Ca6Te5 (space group C2/m) by r²SCAN+rVV10 → elastic tensor component C44 27.8 GPa, elastic tensor component C55 29.0 GPa, elastic tensor component C66 22.9 GPa, elastic tensor component C15 -7.7 GPa, elastic tensor component C25 6.6 GPa, elastic tensor component C35 -0.1 GPa
Sc2O2Se (space group P63/mmc) by r2SCAN → avg. Bader vol. (Sc) 9.2 Å^3, avg. Bader vol. (O) 13.3 Å^3, avg. Bader vol. (Se) 26.7 Å^3
NiMn2Te2 (space group Ibam) by r²SCAN+rVV10 → conduction-band effective mass 1.80 mₑ
KRh2SbP (space group I4mm) by r2SCAN → ħω_p (intraband, unscreened) 3.21 eV, minimum unscreened ħω_p over polarizations 1.11 eV, lowest plasmon energy 6.13 eV, opaque-surface solar absorptance α_sol 59 %, luminous transmittance of a 10 nm thick film 30 %, bandwidth of hyperbolic dispersion 0.04 eV